Calculated properties

Calculations on Hg2Zn3STe4 [R3m] with Stillinger-Weber (force field) (remark: without LO-TO splitting) yield a maximum zone-center phonon frequency (no LO-TO splitting) of 390 cm⁻¹.
Calculations on ordered InAs0.25Sb0.75 [R3m] with r2SCAN (remark: without LO-TO splitting) yield a maximum zone-center phonon frequency (no LO-TO splitting) of 207 cm⁻¹.
Calculations on CdBe4S2Se3 [R3m] with LDA yield an atomic volume of 17.3 Å3/atom.
Calculations on AlYZn4 [P6/mmm] with optPBE-vdW yield an atomic volume of 18.0 Å3/atom.
Calculations on LiHSe [Ama2] with PBEsol yield a static dielectric constant κ of 5.4.
Calculations on As1 Ba2 Lu1 O6 [Fm-3m] with PBEsol yield a static dielectric constant κ of 20.5.
With GW (G0W0@HSE06), we obtain for Sc2AlN3 [Immm] (at 10 GPa) a theoretical bandgap energy of 1.75 eV.
Calculations on In1 Nb3 [P4/mmm] with LDA yield an electronic DOS in a window of about ±0.2 eV centered on the Fermi energy of 0.616 states/eV per atom.
Calculations on Ca1 Rh2 Y1 [Fm-3m] (at the lattice parameters of CaYPt2) with HSE12s+SOC yield an electronic DOS in a window of about ±0.2 eV centered on the Fermi energy of 0.310 states/eV per atom and an average band velocity magnitude at E_F of 8.644 10⁵ m/s.
Calculations on K2ThSnS4 [P2/m] with HSE06 (remark: doubtful: it includes the strain energy of another functional's geometry) yield a heat of formation of -1.50 eV/atom.
With PET-MAD-S 1.6 (machine-learned potential), we obtain for Cu1 Te2 Y1 [I-42d] a lowest ω_opt(Γ) (< 0 if imaginary) of 37.39 cm⁻¹.
With r2SCAN, we obtain for Al1 Cu1 Hg2 Te4 [I-4] an electron effective mass m* of 0.05 mₑ.
Calculations on Ag3 Cu1 [I4/mmm] with HSE06 yield an atomic volume of 16.4 Å3/atom.
Calculations on Na3 O4 P1 [I-42m] with HSE06 yield a lowest ω_opt(Γ) (< 0 if imaginary) of 137.4 cm⁻¹.
Calculations on Cl2 Fr1 K1 [R-3m] with PBEsol yield a lowest ω_opt(Γ) (< 0 if imaginary) of 60.44 cm⁻¹, a ⟨ε_∞⟩ of 2.551, a zero-frequency electronic refractive index (directional average) of 1.597 and an optical anisotropy Δn (n_e − n_o) of 0.006.
Calculations on Ge3 S1 Se2 Y6 [C2/m] with PBEsol yield an atomic volume of 23.5 Å3/atom.